Calculated properties

| formula | space group | functional | remark | result | lab value |
|---|---|---|---|---|---|
| zinc-blende cadmium selenide | No. 216 | DD-r2SCANH with spin-orbit coupling | - | excess of the least direct gap over the band gap by DD-r2SCANH 0.00 eV | - |
| C2Ca2CrN2Zr | No. 194 | DFT (r2SCAN) | - | density 4.54 g/cm³; energy above competing phases 53 meV/atom; cohesive energy 5.69 eV/atom; states at Fermi level 0.13 per eV per atom | - |
| NiO3Sb | No. 148 | r2SCAN+U | - | density 6.99 g/cm³; energy above competing phases 240 meV/atom | - |
| As4Sb2Sn2Sr | No. 156 | DFT (r2SCAN) | - | volume 27 Å³/atom | - |
| AlC2NaO6 | No. 148 | DFT (r2SCAN) | - | shear modulus 52 GPa; Young's modulus 128 GPa | - |
| Cs3Pb2RbSn2 | No. 195 | hybrid DFT (HSE06) | - | computed band gap 1.2 eV | - |
| CsI2Rb2 | No. 164 | rev-vdW-DF2 | - | net moment 0.0 μB/atom | - |
| CoH6V2 | No. 71 | DFT (r2SCAN) | - | bulk modulus 121 GPa | - |
| (111)-oriented strontium fluoride surface | No. 62 | DFT (r2SCAN) | - | surface energy 0.7 J/m2 | SrF2 (Fm-3m): surface energy 0.43 J/m² (single crystal, (111) face, cleavage) |
| GdIrO3 | No. 74 | DFT (r2SCAN) | the magnetic order is undecided | largest atomic moment 6.83 μB; magnetisation 0.18 T; size of the spin polarisation at Fermi level 94 %; lead of parallel spins over the best other order -9 meV per magnetic atom | - |
| Nb2Se5Ta | No. 12 | r2SCAN+rVV10 | - | density 7.33 g/cm³; energy above competing phases 109 meV/atom; cohesive energy 5.32 eV/atom; states at Fermi level 0.48 per eV per atom | - |
| Cr2Mo2Te5 | P-1 | r2SCAN+rVV10 | - | density 6.96 g/cm³; energy above competing phases 45 meV/atom; cohesive energy 3.88 eV/atom; states at Fermi level 0.41 per eV per atom | - |